Fe5Co7Si4 in P-43m by r2SCAN → magnetic moment 1.44 μ_B/atom
ZrTi₂O₃ in P6̄2m, hexagonal by r²SCAN+U → site magnetic moment (max.) 0.70 Bohr magnetons, net magnetization 0.00 T, abs((N_↑ − N_↓)/(N_↑ + N_↓)) at E_F 0.00 %, magnetic energy difference ΔE = E_other − E_FM (lowest-energy other order) -44.9 meV per magnetic atom
AlMo(BO3)2 in R-3 by r²SCAN+U (remark: without LO-TO splitting) → ω_max(Γ) 1269 cm^-1
TiSiTe in I4/mmm by the Boltzmann equation for a metal (r²SCAN, scaled by Ziman's formula, with PBEsol's spin-orbit correction) → ρ_ph(77 K) from Ziman's formula (r2SCAN, with any SOC correction) 2.90 micro-ohm cm
Mg₃TeSe₂ in Cc, monoclinic by G0W0 with spin-orbit coupling → calculated energy gap 3.99 eV
AlCl3 in Fddd, temperature: 300 by r2SCAN → phonon thermal conductivity κ_ph in the direction where it is highest, from the Boltzmann equation with r2SCAN at 300 K 5.22 W/(m K), average LTC at 300 K excluding isotope scattering, from r2SCAN Boltzmann transport calculations 4.41 W/(m K), r2SCAN BTE 4ph share of heat-carrying phonon scattering at T = 300 K 6.4 %, phonon mean-free-path at a normalised accumulated thermal conductivity of 0.5 at 300 K (Peierls–Boltzmann equation, r²SCAN) 29.6 nm, aa component of the lattice thermal conductivity tensor at 300 K (BTE with r2SCAN force constants) 2.87 W/(m K), b-axis κ_l at T = 300 K obtained by solving the BTE with the r²SCAN functional 5.22 W/(m K)
SnGe₂Te₃ in P3m1, trigonal, temperature: 900, bands: hse06, carriers: electrons, doping: 19 by perturbation theory (r²SCAN) → electronic dielectric constant supplied to AMSET 39.0
chalcopyrite ZnSiSb₂ by r2SCAN → bulk modulus B 57 GPa
LiBiO₂ in P2₁/c, monoclinic by r²SCAN+rVV10 → volumetric mass density 7.13 g/cc, energy relative to the most stable decomposition products 6 meV per atom, E_coh 4.08 eV atom⁻¹
Th3As4 in Pnma, (101) surface by r2SCAN → surface energy per unit area 0.96 J/m²
Pt₂Au₄Ga in I4/mmm, tetragonal by r2SCAN → current spin polarization (I_maj − I_min)/(I_maj + I_min) 0.00 %, minimum plasma frequency over all directions 7.23 eV, ω_p (maximum over directions) 8.20 eV, ρ × λ 10.8 10⁻¹⁶ Ω m², ρ × λ (best axis) 9.6 10⁻¹⁶ Ω m², ρλ along the worst axis 11.4 10⁻¹⁶ Ω m²
Zr₅NbN₅H₂ in P3m1, trigonal by r2SCAN → magnetic moment 0.00 μ_B/atom
TiVO4 in Cmmm by PBEsol → shear elastic modulus 110 GPa, elastic modulus (E) 284 GPa
dialuminum triselenide in Imm2, orthorhombic, temperature: 300 by Boltzmann equation in PET-MAD, on a structure that the potential relaxed and DFT didn't → average lattice thermal conductivity at 300 K from the Boltzmann transport equation with a machine-learned potential 10.35 W/(m K), maximum directional lattice thermal conductivity κ_lat at T = 300 K (BTE with MLIP force constants) 15.92 W/(m K), lowest principal lattice thermal conductivity (LTC) at 300 K from a phonon BTE calculation with a machine learning potential (MLP) 7.16 W/(m K), lattice thermal conductivity anisotropy ratio κ_max/κ_min at 300 K (BTE, machine-learned potential) 2.22, average isotopically pure lattice thermal conductivity at 300 K (BTE, machine-learning potential) 10.97 W/(m K), MLIP-predicted mean relative line width of the phonon modes at 300 K from the Peierls-Boltzmann equation 0.86 %
L21 Fe₂MnSi by r2SCAN → volumetric mass density 7.49 g/cc, energy relative to the most stable decomposition products 85 meV per atom, E_coh 4.49 eV atom⁻¹, total DOS at the Fermi energy 0.58 per eV per atom
Ag₂CdO₄ in I4₁/amd, tetragonal by r2SCAN → high-frequency dielectric constant ε_∞ (r2SCAN) 6.84